SiHF₂(ads) → SiF₂(ads) + H(ads) on Si-terminated Mo₃Si(110); rev-vdW-DF2 (remark: not checked against measurements); reaction energy relative to isolated adsorbed species, without coadsorbate interactions 0.34 eV